Simulation summary

| Compound | Case | Functional | Remark | Segregation energy from a substitutional site in bulk Ir (negative if bound) (most stable site) [eV] |
|---|---|---|---|---|
| Ag at the Ir Σ3 (112)[11̄0] symmetric tilt GB (fcc) | one impurity atom per 0.72 nm² | r2SCAN | this method missed its lab check | -0.45 |